Ta3C2N (space group Ama2) by vdW-DF-C09 (remark: doubtful: it includes the strain energy of another functional's geometry) → excess enthalpy over a mechanical mixture of P-62m TaN and P-62m TaC -34.20 meV/atom